crystal	case	method	remark	doping-induced increase in optical bandgap [eV]	hole optical mass [m0]	unscreened plasma energy ħω_p [eV]
GaAs (F-43m) with Zn on 3.7% of the Ga sites (8.1×10²⁰ cm⁻³)	periodic array of neutral dopants, at the undoped r2SCAN lattice, no spin-orbit coupling	r²SCAN	the same calculation in HSE06 missed its lab check	0.437	0.417	1.64